- CoIrRu (I4mm), Pd_Ru, 1 in every 9 substituted: r²SCAN+rVV10 density of states N(E) averaged over approximately EF ± 0.4 eV 1.099 states/eV per atom, spin polarization near the Fermi level -11.65 %, net spin magnetic moment per cell 17.88 μB, maximum local spin moment 1.854 μB
- Ni₃CoFe (R3m): MEAM (force field) min. optical phonon freq. at Γ (imag. as negative) 84.11 cm⁻¹
- CrZrGe(101̄0) (P6̄2m), film 5.8 angstroms in thickness: HSE06 calculated band gap 0.00 eV
- TiTaC2 (I41/amd), N substituting for C, 1 in 16: r2SCAN density of states N(E) averaged over approximately EF ± 0.4 eV 0.269 states/eV per atom